When Ta3CsTe3 [P2_1/m] is calculated with rev-vdW-DF2, the mass density is 8.20 g/cm³, the energy relative to the most stable decomposition products is 23 meV per atom and the DOS at the Fermi level is 0.59 per eV per atom.

When NaBa2Ir [Cmcm] is calculated with optB86b-vdW, the mass density is 5.85 g/cm³ and the DOS at the Fermi level is 0.456 per eV per atom.